## a shorted capacitor of wurtzite Al0.75Sc0.25N (0001) between N-ended ZrN(111) electrodes, 8 cation planes thick, ordered alloy with zigzag chains of the rarer cation, rock-salt ZrN strained to fit the film, single domain
LDA on r²SCAN+rVV10 geometries results
remark: the same calculation in r2SCAN+rVV10 missed its lab check; an electrode reconstructed; an interface reacted; includes any change in the interface's bonding
n-type SBH difference between polarization states (away from minus toward the electrode): 0.50 eV

## initially clean TiN(100) with 16.8 F atoms added per nm², recoil ejection of F from the surface, one trajectory with 6.123 eV imparted along the outward normal to the topmost atom, F, held to the surface by 1 F-Ti bond, 0.71 nm² surface cell at 0 K
r²SCAN molecular dynamics results
remark: the fragment may still share charge with the slab where its flight was stopped
peak restoring force on F: 3.56 eV/Å
outward normal displacement of F at peak force: 0.53 Å
polar emission angle as the F comes clear of the surface: 0 degrees
E_kin,∥(F) on clearing the surface: 0.00 eV
slab KE as F clears the surface: 0.38 eV
maximum displacement magnitude among slab atoms when the F recoil has just cleared the surface: 0.15 Å

## CH3NHCH2 on Mo(110)
RPBE//rev-vdW-DF2 results
remark: the same calculation in rev-vdW-DF2 missed its lab check
energy of formation from CH4(g), NH3(g) and H2(g): 1.90 eV

## one Rh atom on free-standing monolayer 1H-MoTe2 with O in place of one Te of the upper face
r²SCAN+rVV10 results
remark: not checked against measurements
barrier to cross the sheet from its most stable binding site: 1.20 eV

## amorphous In-Ga-Zn-O (In:Ga:Zn = 4:2:3), O atom (bonded to 1 In, 1 Ga and 1 Zn at 1.84 to 2.09 Å), quenched structure 1, no defects
DFT (r2SCAN) results
remark: such values missed their lab check; a learned potential made the glass
C_Q (e²qQ/h) of ¹⁷O: 4.24 MHz
EFG asymmetry parameter η: 0.41

## a Si vacancy near the interface of Si4O5N2 on Si(001), 5.0 Å into the Si from interface 2, at a site bonded to 4 Si
DFT (r2SCAN) results
remark: one site in one model; one charge is only metastable; a nearby site is lower; a lower state of another sort isn't counted; the same calculation in HSE06 missed its lab check
+2/0 trap level above the silicon valence band edge: -0.29 eV
+1/0 trap level above the silicon valence band edge: -0.30 eV

## gas-phase reaction e + GeCl3(NSi2H6) → NSi2H6⁺ + GeCl3⁻ + e (ion-pair formation, rearranged cation)
ωB97M-V//ωB97X-D3(BJ) results
remark: not checked against measurements
thermodynamic energy threshold E_thr at 0 K: 5.67 eV

## unsupported (10-10) nanosheet of 6 cation layers taken from the wurtzite polymorph of AlN (P6_3mc), 2 adsorbed HCl per face in a 2×1 cell (31 Å²)
r²SCAN+rVV10 results
remark: not checked against measurements; sensitive to the arrangement of H
absolute value of the vacuum-level discontinuity across the film: 0.00 eV
ionization energy shift with respect to the bare film (referenced to the bulk band edge, average of both faces): 2.17 eV

## gaseous AlH(tBu), name: (tert-butyl)hydridoaluminium
r²SCAN-D4//ωB97X-D3(BJ) results
ionization energy (adiabatic): 6.53 eV

## layered hexagonal (held flat) AlN with Gd on 8.33% of the cation sites, clamped to the wurtzite phase's (0001) plane at +2% biaxial strain, one quasi-random Al44Gd4N48 cell
r²SCAN+rVV10 results
remark: not checked against measurements
lattice parameter a: 3.232 Å
cell length c: 4.441 Å

## monoclinic HfO2, As-for-O substitution (As_O), on O bonded to 4 Hf at 2.20 Å on average, magnetization 0 μB per cell at charge +3 and 1 μB per cell at charge +2, not the lowest-energy form at charge +2
DD-r²SCAN results
remark: it has rearranged away from the named sites; one charge is never the lowest (negative U); such barriers missed their lab check, and real ones can be far lower
Marcus-theory energy barrier to electron capture, initial charge +3: 0.04 eV

## LaAg2Si2 in I4/mmm, no. 139, r2SCAN-relaxed structure
hybrid DFT (HSE06) results
a-axis ρ₀λ figure of merit in the constant-mean-free-path approximation: 21.6 ×10⁻¹⁶ Ω m²
ρλ along the c axis at constant λ: 19.6 ×10⁻¹⁶ Ω m²
resistivity scaling figure of merit ρλ (constant-λ approximation, from orientation-averaged σ): 20.8 ×10⁻¹⁶ Ω m²